Computed values

With r²SCAN on HSE06 geometries, we obtain for N on O's site next to Si on Hf's site in HfZrO4 (space group Pc) (polar orthorhombic phase, Hf and Zr in alternate (001) planes, charge +2, spin 1/2, on the O site with 2 Hf and 2 Zr at a mean 2.19 Å, about C1 symmetry, nucleus: N with 1 O at 1.36 Å, 1 Si at 1.81 Å and 1 Zr at 2.39 Å, part of the defect and with the most spin) (remark: in a test radical the isotropic part was over 25% off the all-electron value) an a_iso(¹⁴N) of 56.4 MHz and a nitrogen-14 anisotropic hyperfine parameter (A∥ − a)/2 of 38.5 MHz. With DFT (r2SCAN), we obtain for Mo interstitial in a-As₂Se₃ (charge +1, mean over cells) (remark: this method missed its lab check; a learned potential made the glass; a saddle is unconfirmed; the guest binds to a flaw of the glass in some cells; a lower path may be missing; an electronic state is unsure) an Em for migration 10 Å away from the lowest-energy site of 2.92 eV. Calculations on the SnSSe-on-ZrS₂ bilayer, AbC BcA stacked, with the SnSSe layer ordered S-Sn-Se upward (sites lettered from the bottom, anions in capitals, strained to a common lattice) with optB86b-vdW (remark: not checked against measurements) yield a potential step ΔV (upper minus lower vacuum) of 261.5 mV, a rigid-layer shear (C) mode frequency of 14.0 1/cm and an interlayer breathing mode frequency in the rigid-layer approximation of 33.9 1/cm. With CCSD(T) with measured sublimation enthalpies, we obtain for the reaction Ru(C6H6)(chd)(g) + 17/2 CH3OH(g) → Ru(s) + 17/2 CO(g) + 12 CH4(g) (chd: 1,3-cyclohexadiene) an enthalpy change of the reaction at 298 K of -4.03 eV. With RPBE//r²SCAN+rVV10, we obtain for the etch step (*Ge)2GeF2 + Br2(g) → (*Ge)GeBrF2 + *GeBr (Br2 breaking the Ge-Ge back bond; once the site has reacted with 1 F2) on dimerized Ge(100)-(2×1) with one terminal Ge-F bond per dimer atom (1.28 nm² cell) (remark: not checked against measurements) a ΔE_ads prior to reaction (< 0 when bound) of 0.47 eV, an energy change on forming the product from the separated reactants of 0.05 eV and a reaction energy ΔE at the best site identified (product minus isolated reactants) of -0.47 eV. With DFT-PBEsol, we obtain for Si atom adsorption on the (111) surface of copper (space group Fm-3m, #225) (unreconstructed, with the B step (close-packed, with a triangular microfacet), on the vicinal (332) surface with terraces 11.7 Å wide, one Si per 7.6 Å of step, with Si at the step, bonded to 1 Cu of the step's foot, 2 Cu of the step's edge and 2 Cu of the terrace) a vertical distance above the unrelaxed step edge of -0.25 Å, a lateral distance from the unrelaxed step edge (positive towards the lower terrace) of 1.97 Å and a shortest silicon-copper distance of 2.33 Å. With DFT (r2SCAN), we obtain for the recoil ejection of F from the surface of reconstructed F-terminated a-Al₂O₃ surface (kick along the outward normal to the F atom, which has 1 F-Al bond to the surface and is outermost, 1.11 nm² cell at 0 K) (remark: a learned potential made the glass) a F–Al distance (bond to the surface, before recoil) of 1.65 Å, an atoms-in-molecules (AIM) charge on the kicked F before the impulse of -0.85 e and a mean Bader charge on the bonded Al neighbors before the kick of 2.48 e. With DFT (r2SCAN), we obtain for vanadium carbide (space group Fm-3m, #225) (in tension along [111], other stresses relaxed) (remark: run without spin, though a magnetic state lies lower at the highest stress; past the first instability in r2SCAN) a stored elastic energy at 25% elongation of 652.8 meV per atom, a stored elastic energy at 27.5% elongation of 754.9 meV per atom, a stored elastic energy at 30% elongation of 858.5 meV per atom, a stored elastic energy at 32.5% elongation of 962.3 meV per atom, a stored elastic energy at 35% elongation of 1065.5 meV per atom and a stored elastic energy at 37.5% elongation of 1165.9 meV per atom. Calculations on the F-decorated O vacancy close to the interface of HfO₂ on Si(001) (2.7 Å into the amorphous HfO2 from interface 1, the upper (001) face of Si against HfO2) with HISS (remark: one site in one model; shallow levels aren't counted; a nearby site is lower; a lower state of another sort isn't counted) yield a q for all EF within the Si band gap of 1 e. Calculations on an In atom (bonded to 5 O at 2.05 to 2.34 Å) in amorphous oxide of In and Ga in the atomic ratio 2:1 (defect-free, quenched sample 4) with HSE06 on r²SCAN geometries (remark: such values missed their lab check, which had only other elements; a learned potential made the glass) yield a ¹¹⁵In quadrupolar coupling constant C_Q of -357 MHz. With TASK on r²SCAN geometries, we obtain for crystalline Si₃Ge (P-4m2) with 1.9×10²⁰ cm⁻³ of N impurities at 1.56% Ge-site occupancy (ordered alloy, periodic array of neutral dopants, at the undoped r2SCAN lattice, site symmetry m, no spin-orbit coupling) (remark: not checked against measurements; another form is close in energy, and other methods may prefer it; other states lie between the host-like edges) a calculated doped-minus-undoped band gap difference using the host-like band edges of -0.002 eV. With transition-state theory on HSE06//r²SCAN+rVV10 with r²SCAN+rVV10's prefactor, we obtain for a single In adatom on Si(100)-(2×1), with one OH and one H on each dimer, and every OH on the same side of the row (remark: the same calculation in r2SCAN+rVV10 missed its lab check on barriers; may depend on the cell and k-mesh) a hopping rate per path in the easiest direction at 25 °C of 2100 s⁻¹, a hopping rate per path in the easiest direction at 100 °C of 130000 s⁻¹, a hopping rate per path in the easiest direction at 250 °C of 1.3e+07 s⁻¹ and a hopping rate per path in the easiest direction at 400 °C of 1.8e+08 s⁻¹. With r²SCAN+rVV10, we obtain for GaN(10-10), with one NH2 on each top Ga and one H on each top N, after adsorbing 2.0 HF per nm² (0.99 nm² cell) a ΔV_vac relative to the unmodified surface, referenced to the bulk-like potential in the slab interior of 0.24 eV. With ωB97M-V//ωB97X-D3(BJ), we obtain for the exit-channel complex of the protolysis InF₃(g) + HBr(g) → InBrF₂(g) + HF(g) (singlet) (remark: not checked against measurements) a relative enthalpy at 298 K (vs. separated reactants) of -137.4 kJ mol⁻¹. With optB88-vdW//rev-vdW-DF2, we obtain for CH₂CHCC* → CHCHCC* + H* on Al/Ru-terminated RuAl(110) (remark: the same calculation in rev-vdW-DF2 missed its lab check) an activation energy (Ea) relative to the adsorbed reactant state of 0.25 eV. Calculations on the C_O-Ta_Hf complex in monoclinic hafnium oxide (charge -2, spin 1/2, on the O site with 4 Hf at a mean 2.20 Å, about C1 symmetry, nucleus: Hf with 6 O at 2.08 to 2.30 Å and 1 C at 2.15 Å, 3.9 Å from the atom with the most spin) with PBEsol on HSE06 geometries yield a local spin population from Voronoi analysis of 0.040 electrons. Calculations on the band of the S-H stretch of SH bonded to Hf and Zn (2 modes per cell) at the reacting site after the step S-H* + HfCl4 → S-HfCl3* + HCl on cubic (zinc-blende) ZnS(110) with H₂S adsorbed two-thirds molecularly and one-third dissociatively as SH and H, at one molecule per surface Zn site (1.2 nm² cell) with DFT-PBEsol (remark: not checked against measurements; the product may have lower forms) yield an IR intensity per cell with the field normal to the surface of 1.3 km/mol. With RPBE//r²SCAN+rVV10, we obtain for the removal of one surface atom as Nb(g) on initially bare Nb(110), after adsorbing 3.3 H per nm² (0.92 nm² cell) (remark: not checked against measurements; an upper bound) a ΔE_removal at the most favorable site found, with any ligands drawn from the surface of 7.62 eV. Calculations on a shorted capacitor of polar (Pca21) Hf0.5Zr0.5O2 (001) on Ti-ended TiN(111) and under Ir(111) (8 cation planes thick, ordered alloy, rock-salt TiN and fcc Ir strained to fit the film, abrupt single-domain model, polarization counted from cubic fluorite, polarized toward the top interface) with HSE06 band edges on the r²SCAN+rVV10 line-up (remark: this method missed its lab check; the top electrode is strained by up to 6.9%) yield an electron injection barrier at the electrode from which the polarization points away of 1.58 eV, a conduction-band offset from the electrode Fermi level (P toward the interface) of 3.37 eV, a hole SBH at the interface on the tail side of the polarization vector of 4.23 eV and a hole barrier height for polarization directed toward the interface of 2.45 eV. Calculations on Ir on Si's site in beta-Si3N4 (space group P63/m) (charge +1, no free-carrier scattering, 1e20 defects/cm³, averaged over directions) with PBEsol (partly with r²SCAN force constants) + T-matrix and Boltzmann transport (remark: the same calculation in r2SCAN missed its lab check on dopants that give free carriers; the defect's scattering is probably a little low; this method makes the pure crystal's conductivity far too high) yield a lattice thermal conductivity κL at 300 K including only the force-constant perturbation of the defect of 76.7 W m-1 K-1. Calculations on initially bare Si0.5Ge0.5(100), with buckled dimers (p(2×2)), after adsorbing 9.8 Br per nm² (1.23 nm² cell) with HSE06//r²SCAN+rVV10 (remark: a rebuilt layer, which a real surface needn't reach; one random arrangement of the alloy; r2SCAN+rVV10 missed its lab check on level shifts) yield a ΔV_vac relative to the unmodified surface, referenced to the bulk-like potential in the slab interior of 0.47 eV. Calculations on the ligand transfer O* + SO2Cl2 → O-SO2Cl* + Cl*, which hands Cl to a top Co atom (originally bonded to 5 O) on clean (100) surface of CoO (1.42 nm² cell) with r²SCAN+rVV10 (remark: includes a rearrangement of the surface) yield a d(Cl–Co) of the new bond in the product of 2.45 Å and a d(S–O) of the new bond in the product of 1.50 Å. With r²SCAN molecular dynamics, we obtain for the recoil ejection of TiO from the surface of TiN(100) with each replaced N exchanged for 2 O, 8.4 per nm², starting from the bare surface (kick along the outward normal to the group TiO as a whole with ligands that it shared with its neighbours, which has 3 Ti-O and 1 O-Ti bonds to the surface and whose Ti lies 0.61 Å below the highest atom, 0.71 nm² cell at 0 K, one trajectory after a recoil of 13.89 eV) an E_kin,⊥(TiO) at t = 8.35 fs of 11.99 eV, an E_kin,⊥(TiO) at t = 17.56 fs of 9.92 eV, an E_kin,⊥(TiO) at t = 27.3 fs of 7.79 eV, an E_kin,⊥(TiO) at t = 37.92 fs of 5.63 eV, an E_kin,⊥(TiO) at t = 52.74 fs of 3.34 eV and an E_kin,⊥(TiO) at t = 68.64 fs of 1.92 eV. Calculations on adsorbed cyclo[C(CH₃)CH₂CH₂CH₂CH] on Al-terminated ZrAl₃(110) in the D0₂₃ structure with r²SCAN+rVV10//rev-vdW-DF2 (remark: the same calculation in rev-vdW-DF2 missed its lab check) yield an E_ads (negative if bound) of -0.85 eV and a formation energy ΔEf with respect to gaseous CH₄ and H₂ of 5.09 eV. Calculations on a Zn atom (bonded to 4 O; 2.43 Å from the defect) at interstitial H (charge -1; as a hydroxyl; nearest metals Zn at 2.3 Å, Zn at 2.4 Å, In at 3.0 Å, Ga at 3.0 Å and In at 3.0 Å) in a-InGaZnO₄ obtained at a quenching rate of 270 K ps⁻¹ with DFT (r2SCAN) (remark: not checked against measurements; a learned potential made the glass; metals trap two of the electrons, and in HSE06 such forms are almost never as stable as charge +1; without the cell's charged background, about 0.2 eV higher per unit of positive charge; with the core hole its sign may differ) yield a ΔEB(Zn 1s, initial state) with respect to the pristine-film Zn average of 0.13 eV and an initial-state chemical shift of the Zn 1s XPS binding energy from the same atom's defect-free value of 0.03 eV. Calculations on Ta on Al's site in wurtzite AlN (space group P63mc) (net spin 2 μB at charge 0 and 3 μB at charge -1) with HISS (remark: the carrier changes its orbital on the way; such barriers missed their lab check, and real ones can be far lower) yield an activation barrier for capture of an electron at charge 0, Marcus model of 0.01 eV. With r²SCAN+rVV10, we obtain for rock salt ZnO with Sc on 12.5% of the cation sites and compensating vacancies on 6.25% of the cation sites (stress-free, one quasi-random Zn39Sc6O48 cell) an a-axis lattice parameter of 4.278 Å. Calculations on W_Re at the (0001) I2 stacking fault in rhenium (space group P6₃/mmc, #194) with RPBE on r²SCAN geometries (remark: not checked against measurements) yield an E_seg at the site nearest the fault plane, negative for binding of -0.211 eV. Calculations on perovskite CaTiO₃ with 1 La_Ca and 1 Na_Ca substitutions in 8 formula units (lowest arrangement found, stress-free, space group Pm) with r²SCAN+rVV10 (remark: not checked against measurements) yield a CN_eff(Na) of 7.5, a maximum atomic displacement of Na relative to its ideal position of 0.09 Å, a mean distance between lanthanum and its coordinating neighbours of 2.541 Å, a smallest nearest-neighbor distance around La of 2.374 Å, a CN_eff(La) of 8.8 and a maximum atomic displacement of La relative to its ideal position of 0.14 Å. Calculations on adsorbed OOH on Rh(111) with preadsorbed Cl at 6.0 atoms/nm² (1.01 nm² cell) with rev-vdW-DF2 (remark: this method missed its lab check on clean surfaces; an adsorbed state may be short-lived) yield a formation energy ΔEf with respect to gaseous H₂O and H₂ of 3.48 eV. Calculations on Cl diffusion along the coincidence interface of Cu(111) with Ta-terminated trigonal Ta2N(0001) (matched at 13:9 surface cells, rotated by 13.9°, Ta2N strained by -1.2% and -1.2%) with DFT-PBEsol (remark: the same calculation in r2SCAN missed its lab check; an idealized interface) yield a relative energy of substitutional Cl, referenced to the most stable Cl state there of 0.37 eV and a substitutional chlorine–copper vacancy pair energy relative to the most stable chlorine state there of 0.00 eV. With ωB97M-V//ωB97X-D3(BJ), we obtain for the gas-phase reaction Si(OCH₃)₄ + HI → SiI(OCH₃)₃ + CH₃OH a ratio of the Eckart tunneling-corrected to the uncorrected rate constant for the highest TS at 100 °C of 1, a ratio of the Eckart tunneling-corrected to the uncorrected rate constant for the highest TS at 200 °C of 1, a ratio of the Eckart tunneling-corrected to the uncorrected rate constant for the highest TS at 300 °C of 1 and a ratio of the Eckart tunneling-corrected to the uncorrected rate constant for the highest TS at 400 °C of 1.